DFT results

According to DFT (r2SCAN), the (151) surface of TaGa2 in Cmcm has an E_vac − EF of 4.27 eV.
At the DFT (r2SCAN) level, the (001) face of Hf3CuO (hafnium copper oxide) in Cmcm, #63 shows an E_vac − EF of 3.20 eV.
At the r2SCAN+rVV10 level, the (010) face of CuSn2Sb3 (copper tin antimonide) in Cc, #9 shows an E_vac − EF of 4.58 eV.
According to DFT (r2SCAN), the (100) surface of ScNi4Au in F-43m has an E_vac − EF of 4.79 eV.
According to DFT (r2SCAN), the (11-3) face of Zr2Ti3Si4 (zirconium titanium silicide) in P21/c, #14 has an E_vac − EF of 3.83 eV.
According to DFT (r2SCAN), the (103) face of ThRh2Si2 (thorium rhodium silicide) in I4/mmm, #139 has an E_vac − EF of 3.94 eV.
According to DFT (r2SCAN), the (130) face of Hf3Co2Si3 (hafnium cobalt silicide) in Cmcm, #63 has an E_vac − EF of 4.26 eV.
According to RPBE, CuAl2-type Fe2B(312) has an E_vac − EF of 4.42 eV. Experiment gives Fe2B (I4/mcm) a work function of 3.3 eV.
At the DFT-PBEsol level, C1 O2 Ti6(11-21) in P-31m, #162 shows an E_vac − EF of 3.73 eV.
At the r2SCAN+rVV10 level, the (20-1) face of Sc6O5 (scandium oxide) in C2/m, #12 shows an E_vac − EF of 3.15 eV.
According to DFT (r2SCAN), B20 CoGe(210) in P213, #198 (no spin) has an E_vac − EF of 4.77 eV.
At the DFT (r2SCAN) level, the (310) surface of Zr4MnCu in I422 shows an E_vac − EF of 3.63 eV.
According to DFT (r2SCAN), the (111) face of Ba-Pt-Au-Sn compound BaPtAuSn2 in P4/nmm, #129 has an E_vac − EF of 3.72 eV.
According to DFT (r2SCAN), the (10-12) face of Lu-Ni-Al compound Lu3Ni8Al in P63/mmc, #194 (no spin) has an E_vac − EF of 3.71 eV.
At the DFT (r2SCAN) level, the (102) face of Sr-Ca-Cu compound SrCa3Cu in P21/m, #11 shows an E_vac − EF of 2.79 eV.
According to DFT (r2SCAN), Ge1 O1 Sc1(102) in P4/nmm, #129 has an E_vac − EF of 3.88 eV.
According to DFT (r2SCAN), the (20-1) face of Sc5Se2 (scandium selenide) in C2/c, #15 has an E_vac − EF of 3.21 eV.
According to DFT (r2SCAN), the (10-10) surface of MgCu2 in P63/mmc has an E_vac − EF of 3.79 eV.
According to DFT (r2SCAN), the (031) face of Ni-Pd compound Ni2Pd in Immm, #71 has an E_vac − EF of 4.72 eV.
At the r2SCAN+rVV10 level, the (10-13) face of Sc2MgO (scandium magnesium oxide) in P63/mmc, #194 shows an E_vac − EF of 3.53 eV.
At the DFT (r2SCAN) level, the (01-15) face of Zr4O (zirconium oxide) in R-3, #148 shows an E_vac − EF of 3.30 eV.
According to DFT (r2SCAN), α-Zr5Si4(102) has an E_vac − EF of 3.81 eV.
At the DFT-PBEsol level, the (0001) surface of Nb5Si3B in P63/mcm shows an E_vac − EF of 3.63 eV.
According to DFT (r2SCAN), the (041) face of W-Mo compound W7Mo5 in Cmmm, #65 has an E_vac − EF of 4.27 eV.